Calculated properties

Crystal; Symmetry; Theory; Remark; Energy of mixing from CaPb2Te3 and CaSn2Te3 in the Immm structure [meV/atom]
CaSnPbTe₃; Imm2; vdW-DF3-opt1; doubtful: it includes the strain energy of another functional's geometry; 1.265